{"compound": "amorphous MgSiO3", "system": "reaction Si-O + HBr → Si-Br + H-O of one molecule with one Si-O bond, lowest found in a search over such bonds", "method": "r2SCAN on r2SCAN+rVV10 geometries", "remark": "barely checked against measurements; a learned potential made the glass; probably about 0.2 eV too low, to judge by coupled cluster on molecules; the search is unsure in glasses with a metal; the molecule may have easier ways to react; a higher saddle may lie on the way", "relative TS energy ΔE_TS (w.r.t. the gas-phase reactant and guest-free glass) [eV]": 1.46}
{"compound": "amorphous InGaZnO_x (In/Ga/Zn molar ratio 2/1/2)", "system": "O atom (of a hydroxyl; neighbours Ga at 1.96 Å (which has 5 O), In at 2.26 Å (6 O), In at 2.26 Å (6 O); H at 1.004 Å; 1.0 Å from the defect) at interstitial H (charge +1; as a hydroxyl; nearest metals Ga at 2.5 Å, Ga at 2.5 Å, Zn at 2.6 Å, In at 2.7 Å and In at 2.7 Å)", "method": "LAK with a full core hole on r2SCAN geometries", "remark": "such values missed their lab check; a learned potential made the glass; includes a lasting rearrangement of the glass", "O K-edge absorption onset shift relative to the same atom without the defect [eV]": 2.31, "O K-edge absorption centroid shift relative to the same atom without the defect [eV]": 1.21}
{"compound": "OH-terminated β-Ga2O3(010) with 5.8 terminal OH/nm² plus 5.8 bridging OH/nm²", "system": "reaction O-GaEt2* + H2O2 → O-GaEt(OEt)* + H2O (oxidant's insertion; following O-H* + GaEt3 → O-GaEt2* + C2H6; the grafted Ga is bonded to one O and one OH of the surface), surface supercell of 1.37 nm²", "method": "transition-state theory on ωB97M-V//r2SCAN+rVV10", "remark": "not checked against measurements; a higher saddle may lie on the way; a lower path may exist; a structure isn't fully relaxed; the barrier may be largely the molecule's release from another site", "log10 of the gas-surface reaction rate in s⁻¹ per free site at a reactant gas pressure of 1 Torr and 200 °C": -8.9, "log10 of the gas-surface reaction rate in s⁻¹ per free site at a reactant gas pressure of 1 Torr and 300 °C": -7.1, "log10 of the gas-surface reaction rate in s⁻¹ per free site at a reactant gas pressure of 1 Torr and 400 °C": -5.8, "log10(k/s⁻¹) from the adsorbed state at 100 °C": -13.8, "log10(k/s⁻¹) from the adsorbed state at 200 °C": -8.1, "log10(k/s⁻¹) from the adsorbed state at 300 °C": -4.4}
{"compound": "CCHCHCHCO(a) → CHCHCHC(a) + CO(a) on the rhodium (100) surface", "method": "optB88-vdW//rev-vdW-DF2", "remark": "not checked against measurements", "reaction energy E_rxn, non-interacting separate adsorbates [eV]": -0.71}